- Zn2Cd4S5Se (P1): DFT-r2SCAN direction-averaged hole mass mh (harmonic mean) 0.353 mₑ, Hill shear modulus 21.26 GPa, Young's modulus E in the Hill approximation 57.41 GPa, energy of mixing ΔE_mix (reference states: Zn6S5Se and Cd6S5Se, both in space group C222) 7.644 meV/atom, Voigt-Reuss-Hill Poisson ratio ν_VRH 0.350, longitudinal wave velocity of the polycrystalline aggregate 4.398 km/s
- MgAlB4 (P6/mmm): r2SCAN+D3(BJ) density of states within about 0.4 eV of the Fermi energy 0.109 states/eV per atom
- LiPdH(110) surface (P4/mmm), film thickness 21.4 Å: DFT-HSE06 density of states within about 0.2 eV of the Fermi energy 0.109 states/eV per atom
- ilmenite-type ZnTiO3, Ga_Zn center, sublattice concentration 1/8: DD-RSH-CAM net spin magnetisation per cell 1 μ_B, highest spin magnetic moment among all atomic sites 0.125 μ_B
- V2Te3, sheet: DFT-HSE06 work function Φ 4.74 eV
- MgCd5Te6 (P-4m2), neutral Cd vacancy (site 2 of 3), 24-atom cell, from the pure elements: DFT (LDA) E_form 2.52 eV
- Mn2Au3 (Fmmm), neutral Mn_Au center (14-fold site), Mn-rich case, periodic cell with 30 atoms: DFT-HSE06 (remark: doubtful: it includes the strain energy of another functional's geometry) E_form -0.24 eV
- Y3NbO7 (C2221), neutral Y vacancy (7-fold site), 44-atom cell, from the pure elements: DFT-HSE06 (remark: doubtful: it includes the strain energy of another functional's geometry) E_form 14.08 eV
- Be3ZnTe2S2 (Cmm2): WC me* 0.31 mₑ
- CsAgCl2(100) surface (P4/nmm), film thickness 7.4 Å: DFT-PBEsol conduction band minimum below the vacuum level 2.87 eV
- LaZnAl (Imm2), neutral Zn-on-La antisite (site 1 of 2), 24-atom cell: DFT-PBEsol (remark: doubtful: the average over energy may be far from the value at the Fermi level itself, and can even change the other way) density of states within about 0.4 eV of the Fermi energy 0.555 states/eV per atom
- Ta5Nb3N12 (Pm): r2SCAN+SOC (remark: doubtful: it includes the strain energy of another functional's geometry) formation energy -1.20 eV/atom